First-principles data

crystal, space group, case, theory, result
monoclinic ZrO2, P21/c, "Ti on Zr's site next to a vacancy of O, charge +1, spin 1/2, on the O site with 3 Zr at a mean 2.09 Å, about C1 symmetry, nucleus: O with 1 Ti at 1.95 Å and 2 Zr at 2.11 to 2.17 Å, 1.95 Å from the atom with the most spin", DD-PBE0 on HSE06 geometries, ¹⁷O Fermi contact term 4.64 MHz; ¹⁷O dipolar hyperfine coupling T (A∥ = a_iso + 2T) -1.71 MHz; spin density integrated over the atom's Voronoi cell 0.000 electrons
m-HfO2, -, "Ta_Hf–In_Hf complex, charge +1, spin 1/2, about C1 symmetry, nucleus: O with 1 Ta at 2.03 Å, 1 Hf at 2.04 Å and 1 In at 2.11 Å, 2.81 Å from the atom with the most spin", PBEsol on HSE06 geometries, ¹⁷O Fermi contact term -2.69 MHz; ¹⁷O dipolar hyperfine coupling T (A∥ = a_iso + 2T) -5.41 MHz; oxygen-17 quadrupole coupling constant (QCC) 1.08 MHz; spin density integrated over the atom's Voronoi cell 0.033 electrons
α-Al2O3, -, "Zn_Al–C_O complex, charge -1, spin 1, about C1 symmetry, nucleus: O with 3 Al at 1.82 to 1.93 Å and 1 Zn at 1.96 Å, 2.88 Å from the atom with the most spin", HSE06, ¹⁷O Fermi contact term -14.4 MHz; ¹⁷O dipolar hyperfine coupling T (A∥ = a_iso + 2T) -2.95 MHz; oxygen-17 quadrupole coupling constant (QCC) 2.23 MHz; asymmetry of the EFG tensor 0.37; spin density integrated over the atom's Voronoi cell 0.038 electrons; s-orbital spin population in the atom's PAW sphere 0.003 electrons